Simulation summary

| compound | space group | system | method | result |
|---|---|---|---|---|
| tetragonal Ru3RhAl4 | I4/mmm | neutral point defect Al_{Ru} (site 1 of 2), 40-atom cell | HSE | DOS near EF (about ±0.4 eV) 0.321 states/eV per atom |
| Y3GaSi3 | Imm2 | - | LDA | DOS near EF (about ±0.4 eV) 0.464 states/eV per atom |
| rhombohedral La6Ir2PtNi | R3 | point defect Pd_{Pt}, 1 in 4 | r2SCAN+SOC | DOS near EF (about ±0.4 eV) 0.751 states/eV per atom |
| orthorhombic Mo5B2P | Fmmm | point defect Ga_{B}, 1 in 8 | HSE | DOS near EF (about ±0.4 eV) 0.515 states/eV per atom |
| hexagonal Ni2Si3 | P63/mmc | - | r2SCAN+rVV10 | DOS near EF (about ±0.4 eV) 0.263 states/eV per atom |
| hexagonal Y6NiSb2 | P-62m | neutral point defect Y_{i}, 27-atom cell | LDA | DOS near EF (about ±0.4 eV) 1.034 states/eV per atom; maximum atom-resolved spin moment 0.000 μ_B |
| orthorhombic La2Au3Cu | Pmm2 | neutral point defect La_{Au} (next to 3 Au), 24-atom cell | vdW-DF3-opt1 | DOS near EF (about ±0.4 eV) 0.747 states/eV per atom |
| hexagonal Ti6VSb2 | P-62m | - | r²SCAN | DOS near EF (about ±0.4 eV) 0.957 states/eV per atom |
| tetragonal Zr2FePd9 | P4/mmm | point defect Ta_{Zr}, 1 in 4 | GGA-PBEsol | DOS near EF (about ±0.4 eV) 0.474 states/eV per atom; spin polarization around the Fermi energy -49.25 %; cell spin magnetic moment 8.916 μ_B; maximum atom-resolved spin moment 3.463 μ_B |
| tetragonal NiCuZnAl | P4mm | neutral point defect V_{Zn}, 32-atom cell | HSE12 | DOS near EF (about ±0.4 eV) 0.240 states/eV per atom |
| hexagonal Y6NiSn2 | P-62m | neutral point defect Ni_{Sn}, 27-atom cell | BLYP | DOS near EF (about ±0.4 eV) 1.233 states/eV per atom; maximum atom-resolved spin moment 0.001 μ_B |
| tetragonal MoPt2Ag | P4/mmm | neutral point defect Ag_{Mo}, 32-atom cell | GGA-PBEsol | DOS near EF (about ±0.4 eV) 0.626 states/eV per atom |
| tetragonal Ti2Nb5Mo | I4/mmm | - | HSE03+SOC | DOS near EF (about ±0.4 eV) 1.210 states/eV per atom |
| Co2FeAl | Fm-3m | Zn substituting for Fe, 1 in 8 | r²SCAN | DOS near EF (about ±0.4 eV) 0.523 states/eV per atom; spin polarization around the Fermi energy -25.25 %; cell spin magnetic moment 36.25 μ_B; maximum atom-resolved spin moment 2.957 μ_B |
| tetragonal La2BiTe | I41/amd | neutral point defect Bi_{Te}, 32-atom cell | rMS-RPBEl | DOS near EF (about ±0.4 eV) 0.450 states/eV per atom |
| hexagonal Hf4AuGaN2 | P-6m2 | point defect Ge_{Ga}, 1 in 4 | r2SCAN+rVV10 | DOS near EF (about ±0.4 eV) 0.318 states/eV per atom |